DFT results

| Crystal | Functional | Remark | Log10 of the forward rate constant in s⁻¹ (200 °C) | Log10 of the forward rate constant in s⁻¹ (300 °C) | Log10 of the forward rate constant in s⁻¹ (400 °C) | Log10 of the backward rate constant in s⁻¹ (300 °C, per site at unit coverages) |
|---|---|---|---|---|---|---|
| Pt(CO)2 dissociation into Pt(CO) and CO on the Si-terminated (011) surface of PtSi (lattice axes b < a < c) | harmonic transition-state theory on r²SCAN+rVV10//rev-vdW-DF2 | the same calculation in rev-vdW-DF2 missed its lab check on barriers | 4.4 | 5.8 | 6.7 | 8.1 |